Simulation summary

Sc2TiGaN (P4/mmm) by r2SCAN -> volume 15.7 Å³ per atom
CsAg2PSe4 (I222) by r²SCAN+rVV10 shifted to the HSE06 gap -> refractive index at 589 nm (along a) 2.65, refractive index at 589 nm (along b) 2.63, refractive index at 589 nm (along c) 2.51
monoclinic Zn3TeO6 (P21/c, monoclinic) by r2SCAN -> mean Bader charge (Zn) 1.39 e, mean Bader charge (Te) 3.42 e, mean Bader charge (O) -1.26 e
orthorhombic CaYAgTe2Se (Cmcm, orthorhombic) by r²SCAN+rVV10 -> electrons per atom (filled shells, Ag 4d) 9.8, band centre from the valence band top (filled shells, Ag 4d) -4.49 eV, electrons per atom (filled shells, Y 4d) 1.9, electrons per atom (filled shells, Te 5s) 1.8, band centre from the valence band top (filled shells, Te 5s) -10.88 eV, electrons per atom (filled shells, Te 5p) 4.9
hexagonal Ti3NbAl3 (P63/m, hexagonal) by r2SCAN -> mean interband ε2 from 800 to 2500 nm 36
tetragonal Sc4Pt5Al (P4/mmm, tetragonal) by r2SCAN -> interband ε2 (0.5 eV) 62, interband ε2 (0.75 eV) 51, interband ε2 (1 eV) 20, interband ε2 (1.25 eV) 13, interband ε2 (1.5 eV) 12, interband ε2 (2 eV) 9.8
trigonal NaInHfF6 (P-31c, trigonal) by r2SCAN -> electron density of states mass 0.77 m_e, effective density of conduction states at 300 K 1.7e+19 per cm³, distance to the next conduction band 0.93 eV, hole mass 3.3 m_e, hole density of states mass 4.1 m_e, effective density of valence states at 300 K 2.1e+20 per cm³
tetragonal Ta2Ru5B2As (P4/mbm, tetragonal) by r2SCAN -> states at the Fermi level per eV per atom of its element (Ta 5d) 0.48, states at the Fermi level per eV per atom of its element (Ru 4d) 0.25, states at the Fermi level per eV per atom of its element (B 2p) 0.061, states at the Fermi level per eV per atom of its element (As 4s) 0.13, states at the Fermi level per eV per atom of its element (As 4p) 0.11
monoclinic Ag5Au2Zn5 (C2/m, monoclinic) by r2SCAN -> mean Bader charge (Ag) -0.09 e, mean Bader charge (Au) -0.65 e, mean Bader charge (Zn) 0.35 e
rhombohedral ordered LiMg0.5Hg0.5I3 (R3, rhombohedral) by r²SCAN+rVV10 -> electron mass (in the ab plane) 0.79 m_e, electron mass (along c) 11 m_e
tetragonal TiTaNiAu (P4mm, tetragonal) by r2SCAN -> states at Fermi level with spin-orbit coupling 0.46 per eV per atom
Pd2PtZn (P4/mmm) by r2SCAN -> field gradient Vzz (Pd) 3.70 ×10²¹ V/m², field gradient's asymmetry (Pd) 0.00, quadrupole coupling size (Pd) 59.0 MHz, highest NQR line (Pd) 17.7 MHz, field gradient Vzz (Zn) -1.12 ×10²¹ V/m², field gradient's asymmetry (Zn) 0.00